Simulation summary

When Zr3VSi4C8 (space group P1) is calculated with PBEsol+DMFT, the calculated band gap is 0.0 eV.
We ran LDA on C12H12N2Te2 (space group P-1) and found that its calculated band gap is 1.3 eV.
When B4N2PAs (space group P3m1) is calculated with revTPSS, the calculated band gap is 0.0 eV.
When Li2AgF3 (space group P-3m1) (P = 3 GPa) is calculated with r²SCAN, the mean electron mass is 1.22 m_e.
When Ba2Ca2As2O (space group I4/mmm) is calculated with MS-PBEl (remark: doubtful: it includes the strain energy of another functional's geometry), the energy of formation is -1.7 eV/atom.
When Ag2AlBiO4 (space group P2/m) is calculated with LDA (VWN), the calculated band gap is 1.2 eV.
When PtZn2Al (space group P63/mmc) is calculated with LAK (remark: doubtful: it includes the strain energy of another functional's geometry), the energy of formation is -0.6 eV/atom.
We ran MACE-MPA-0 (machine-learned potential) on V2Pt3 (space group Immm) (-3% biaxial strain in the (100) plane) and found that its volume is 14 Å³/atom.
When lithium tetraselenophosphate (space group Pmn21) (under biaxial strain of -1.6% in the (010) plane) is calculated with HSE06, the longest distance from P to its first shell of neighbours is 2.206 Å and the strain normal to the (010) plane is 1.605 %.
When Cu6MnO8 (space group Fm-3m) is calculated with vdW-DF2, the density of states within about 0.4 eV of the Fermi level is 0.619 states/eV per atom, the spin polarisation near the Fermi level is 0.34 % and the largest spin moment on one atom is 2.523 μB.
When Ti2N2O (space group P-3m1) is calculated with PBEsol (remark: doubtful: the cell is unstable against strain in DFT), the elastic constant C11 is 345.9 GPa, the elastic constant C12 is 212.4 GPa, the elastic constant C13 is 157.3 GPa, the elastic constant C33 is 271.0 GPa and the elastic constant C44 is 95.92 GPa.
We ran PBEsol on RbCuSe (space group P63/mmc) and found that its energy of formation is -0.6 eV/atom.
We ran PBEsol on Ge5S2SeTe2 (space group I4mm) and found that its volume is 23 Å³/atom.
When Al4Te4BrClI2 (space group P1) is calculated with r2SCAN+D3(BJ), the energy of formation is -0.9 eV/atom.
When cubic lanthanum aluminate (under biaxial strain of +1% in the (001) plane) is calculated with HSE06@PBE, the calculated smallest direct gap is 5.186 eV. In the lab, unstrained LaAlO3 (perovskite, R-3c) shows a band gap of 5.6 eV.
When VTiTaGe3 (space group Imm2) is calculated with r²SCAN, the density is 8.126 g/cm³, the mean distance to the nearest neighbour is 2.539 Å, the lattice constant a is 3.640 Å, the lattice constant b is 5.150 Å, the lattice constant c is 10.85 Å and the mean distance from the Ge site to its 6 nearest neighbours is 2.570 Å.
When AuZn2Ga (space group P4/mmm) is calculated with PBEsol, the volume is 16 Å³/atom.
When TaW2Mo5 (space group P4/mmm) is calculated with PBEsol, the volume is 16 Å³/atom.
We ran rVV10 on C7H4NiO2S7 (space group C2/c) (P = 2 GPa) (remark: doubtful: two programs disagree under rVV10) and found that its hole mass (harmonic mean over directions) is 4.222 m_e.
We ran HSE06 on Nb2CoNi2Si4 (space group P3m1) and found that its volume is 14 Å³/atom.
We ran PBEsol on AlAsS2 (space group P2/c) (P = 6 GPa) and found that its calculated band gap is 0.0 eV.
We ran r²SCAN on ordered Ga0.5Al0.5Bi (space group Pmm2) and found that its longest distance from Ga to its first shell of neighbours is 2.754 Å.
We ran r²SCAN on eta-AuSn4 (space group Ccce) (+2% axial strain in the [010] direction) (remark: doubtful) and found that its energy relative to the unstrained cell is 1.838 meV/atom.
We ran PBEsol+U+SOC on Eu (space group P63/mmc) and found that its net moment is 7.5 μB/atom.